First-principles data

compound  symmetry  case  method  cell volume per atom [Å³/atom]
Co₃FeSc₂  R3̄m  ε_biax = +1.6% in the (0001) plane  PBEsol  13